SbSiTe3 (space group R-3), temperature: 300, carriers: holes, doping: 19 | strained cells' stresses (r²SCAN+D4) | longitudinal elastic constant c_l (input to AMSET) 40 GPa
wurtzite ZnO (space group P63mc), temperature: 300, carriers: electrons, doping: 19 | r²SCAN | longitudinal elastic constant c_l (input to AMSET) 206 GPa